DFT results

SrLaRh2In4 (Amm2, no. 38) by r2SCAN -> real relative permittivity (n² − k²) at 633 nm 1.6, imaginary part of the relative permittivity at 633 nm 16
Li8Nd7Ge10 (Cmmm, no. 65) by r2SCAN -> real relative permittivity (n² − k²) at 633 nm 8.5, imaginary part of the relative permittivity at 633 nm 18
Pd2PtAl3 (P4/mmm, no. 123) by r2SCAN -> real relative permittivity (n² − k²) at 633 nm -6.3, imaginary part of the relative permittivity at 633 nm 2.2
Ba2Ir2In (Immm, no. 71) by r2SCAN -> real relative permittivity (n² − k²) at 633 nm 2.2, imaginary part of the relative permittivity at 633 nm 17
Zr6NiSb2 (P-62m, no. 189) by r2SCAN -> real relative permittivity (n² − k²) at 633 nm 4.3, imaginary part of the relative permittivity at 633 nm 19
Ti3C2Bi (P63/mmc, no. 194) by r2SCAN -> real relative permittivity (n² − k²) at 633 nm -0.91, imaginary part of the relative permittivity at 633 nm 14
Mg2InGa5 (Pbam) by r2SCAN -> real relative permittivity (n² − k²) at 633 nm -43, imaginary part of the relative permittivity at 633 nm 17
Sc5PS5 (C2/m, no. 12) by r2SCAN -> real relative permittivity (n² − k²) at 633 nm 3.8, imaginary part of the relative permittivity at 633 nm 1.4